First-principles data

[a dielectric-dependent hybrid + SOC] PbHf0.25Ti0.75O3/BaTiO3 on BaTiO3(001) (remark: this method failed a lab check: barrier for electrons): ΔE_c (BaTiO3 relative to PbHf0.25Ti0.75O3) = -0.024 eV
[r²SCAN with HSE06 band edges] film of ScIr2 on 6H-SiC(0001) (remark: this method failed its lab check): electron barrier height = 1.18 eV, hole barrier height = 1.73 eV
[r²SCAN with HSE06 band edges] Ru3Sb in contact with ZrO2 (remark: a learned potential made the glass; doubtful): hole barrier height = 3.444 eV
[HSE06 + SOC] In0.25Al0.1875Ga0.5625As/In0.375Al0.625As0.75Sb0.25 heterojunction on a (001) AlP0.5Sb0.5 substrate: ΔE_c (In0.375Al0.625As0.75Sb0.25 relative to In0.25Al0.1875Ga0.5625As) = 0.432 eV, ΔE_v (In0.25Al0.1875Ga0.5625As relative to In0.375Al0.625As0.75Sb0.25) = -0.185 eV, theoretical E_g(In0.25Al0.1875Ga0.5625As) = 1.082 eV, theoretical E_g(In0.375Al0.625As0.75Sb0.25) = 1.329 eV